Simulation summary

Ge_3≡Ge• + H near the GeO2/Ge(110) interface, in the germanium, 0.9 Å away from interface 1 by HISS (remark: one site in one model; shallow levels aren't counted; a lower structure may be missing) -> stable charge across the gap of Ge 0.00 e
a Ge dangling bond (backed by three Ge) with added SH near the interface of Al2O3 on Ge(001), 0.5 Å into the Ge from interface 2, the lower (001) face of Ge against Al2O3 by DFT (r2SCAN) (remark: one site in one model; shallow levels aren't counted; a lower structure may be missing) -> stable charge across the gap of Ge 0.00 e